Calculated properties

At the r²SCAN level, a Zn atom (bonded to 4 O; 3.27 Å from the defect) at interstitial H (charge -1; as H on metal; nearest metals Zn at 1.6 Å, In at 2.0 Å, Zn at 3.2 Å, Zn at 3.3 Å and In at 3.7 Å) in amorphous InGaZnO4 of low density (5.53 g/cm³) (remark: not checked against measurements; a learned potential made the glass; usually not the lowest form at this charge; without the cell's charged background, about 0.2 eV higher per unit of positive charge; with the core hole its sign may differ) shows an initial-state Zn 1s core-level binding energy shift relative to the Zn average in the defect-free film of -0.42 eV and a Zn 1s BE shift (initial state only, same atom, defective minus pristine) of -0.10 eV.